First-principles data

crystal, system, method, remark, molecular adsorption energy (negative if bound) [eV]
amorphous HfO2 surface with an OH density of 6.7 nm⁻², "tetrakis(dimethylamido)hafnium adsorbed on a full inhibitor layer of 1-hexyne (bound by BuCCH + OH* → C6H9* + H2O; 5.0 per nm²), 1.19 nm² periodic slab model", rev-vdW-DF2//r2SCAN+rVV10, not checked against measurements; one patch of a glass that a learned potential made, -0.69
amorphous SiO2 surface with an OH density of 4.1 nm⁻², "HfCl4 adsorbed on a full inhibitor layer of phenol (bound by phenol + OH* → C6H5O* + H2O; 4.1 per nm²), 1.45 nm² periodic slab model", optB88-vdW//r2SCAN+rVV10, not checked against measurements; one patch of a glass that a learned potential made; the slab has a lower form, -0.71
"Si(100)-(2×1), with one H on each dimer atom, carrying the product of Mo(PhEt)2 → Mo(PhEt)* + PhEt (with further changes of bonds)", "H2 adsorbed, 1.18 nm² periodic slab model", HSE06-D3(BJ)//r2SCAN+rVV10, not checked against measurements; the precursor's own reaction is doubtful, -0.10
bare TiN(100), "MoCl5 adsorbed on a full inhibitor layer of imidazole (bound by imidazole → C3H3N2* + ½ H2; 3.9 per nm²), less one molecule per cell,, 1.78 nm² cell", optB88-vdW//r2SCAN+rVV10, "not checked against measurements; the inhibitors move aside, over an unknown barrier", -4.33
clean (110) surface of tungsten, "tricarbonyl(cycloheptatriene)molybdenum adsorbed on a full inhibitor layer of aniline (bound by aniline → C6H6N* + ½ H2; 2.7 per nm²), less one molecule per cell,, 1.48 nm² periodic slab model", optB88-vdW//r2SCAN+rVV10, not checked against measurements, -1.14
clean (0001) surface of ruthenium, "bis(cyclopentadienyl)cobalt adsorbed on a full inhibitor layer of butanethiol (bound by BuSH → C4H9S* + ½ H2; 5.7 per nm²), 1.57 nm² periodic slab model", optB88-vdW//r2SCAN+rVV10, not checked against measurements, -0.75
"β-Si3N4(0001) with 6.0 OH and 6.0 NH per nm², carrying the product of O-H* + Ru(cymene)(chd) → O-Ru(cymene)(chd·H)*", "H2 adsorbed, 1.50 nm² cell", HSE06-D3(BJ)//r2SCAN+rVV10, not checked against measurements; the slab has a lower form, -0.11
bare Cu(111), "tricarbonyl(trimethylenemethane)ruthenium adsorbed on a full inhibitor layer of 1-hexene (bound by BuCHCH2 → C6H11* + ½ H2; 2.7 per nm²), less one molecule per cell,, 1.48 nm² cell", r2SCAN+rVV10, "not checked against measurements; the inhibitors move aside, over an unknown barrier", -1.08
amorphous WO3 with 4.1 OH per nm² (a model of tungsten's native oxide), "tricarbonyl(trimethylenemethane)ruthenium adsorbed on a full inhibitor layer of 3-hexyne (bound by hexyne + H* → C6H11*; 2.7 per nm²), less one molecule per cell,, 1.46 nm² cell", optB88-vdW//r2SCAN+rVV10, not checked against measurements; one patch of a glass that a learned potential made, -0.90
amorphous Al2O3 surface with an OH density of 7.2 nm⁻², "H2 adsorbed on a full inhibitor layer of 1-octanethiol (bound by OctSH + OH* → C8H17S* + H2O; 4.5 per nm²), 1.11 nm² periodic slab model", HSE06-D3(BJ)//r2SCAN+rVV10, r2SCAN+rVV10 missed its lab check on layers' densities and losses; one patch of a glass that a learned potential made; the slab has a lower form, -0.06
"amorphous MoO3 with 4.1 OH per nm² (a model of molybdenum's native oxide), carrying the product of O-H* + MoO2(acac)2 → O-MoO2(acac)* + Hacac", "H2 adsorbed, 1.46 nm² periodic slab model", HSE06-D3(BJ)//r2SCAN+rVV10, not checked against measurements; one patch of a glass that a learned potential made; the precursor's own reaction is doubtful, -0.11